First-principles data

At the PBE level, Mg2N4SiSn (I-4) shows a lattice parameter a of 4.738 Å, a lattice parameter c of 8.889 Å, a mass per unit volume of 4.184 g/cm³, a mean nearest-neighbor separation of 1.897 Å and an average bond length from Mg to its 4 closest atoms of 2.109 Å.